Simulation summary

We ran r²SCAN on the interface between ScPd2Ga and GaN(000-1) and found that its interfacial energy σ is 0.57 J/m2.
When ZrN on AlGaN2(0001) is calculated with r²SCAN, the interfacial energy σ is 0.77 J/m2.
When the interface between Dy and CdTe(001) is calculated with r²SCAN, the interfacial energy σ is -1.86 J/m2.
When the interface between LaPd5 and Ga2AsP(001) is calculated with r²SCAN, the interfacial energy σ is -0.12 J/m2.
When the interface between MgB2 and GaN(0001) is calculated with r²SCAN, the interfacial energy σ is -0.56 J/m2.
We ran r²SCAN on the interface between NbAu2 and Si(001) and found that its interfacial energy σ is 0.91 J/m2.
We ran r²SCAN on the interface between ZrSi and Si(001), with interfacial W and found that its interfacial energy σ is 1.45 J/m2.
When the interface between Y5Sn3 and Si(001) is calculated with r²SCAN, the interfacial energy σ is 0.22 J/m2.
We ran r²SCAN on the interface between VSi2 and AlN(0001) and found that its interfacial energy σ is 2.61 J/m2.
When ZrMo2 on SiGe(001) is calculated with r²SCAN, the interfacial energy σ is -0.07 J/m2.
We ran r²SCAN on the interface between Ti2AlC and SiGe(110) and found that its interfacial energy σ is -0.19 J/m2.
We ran r²SCAN on Mo on O-terminated diamond(111) and found that its interfacial energy σ is -3.86 J/m2.
When the interface between Nb and diamond(001) is calculated with r²SCAN, the interfacial energy σ is 3.26 J/m2.
We ran r²SCAN on the interface between PtGe and Si(111) and found that its interfacial energy σ is 0.08 J/m2.
We ran r²SCAN on Sb on CdZnTe2(110) and found that its interfacial energy σ is 0.59 J/m2.
When the interface between Ru2B3 and H-terminated diamond(001) is calculated with r²SCAN, the interfacial energy σ is 2.92 J/m2.
When TiSb on AlN(0001) is calculated with r²SCAN, the interfacial energy σ is 1.77 J/m2.
We ran r²SCAN on the interface between V3Pt and AlGaAs2(110) and found that its interfacial energy σ is 1.15 J/m2.
When RhSn2 on GaN(000-1) is calculated with r²SCAN, the interfacial energy σ is 1.50 J/m2.
When WSi2 on InGaAs2(110) is calculated with r²SCAN, the interfacial energy σ is 1.90 J/m2.
We ran r²SCAN on PtSi on Si(111), with segregated Zr and found that its interfacial energy σ is 0.42 J/m2.
When the interface between Au3Cu and 6H-SiC(000-1) is calculated with r²SCAN, the interfacial energy σ is 1.26 J/m2.
We ran r²SCAN on the interface between Ir2Si and Si(001), with interfacial Y and found that its interfacial energy σ is -0.55 J/m2.
We ran r²SCAN on ZrPt3 on Si(111) and found that its interfacial energy σ is 0.48 J/m2.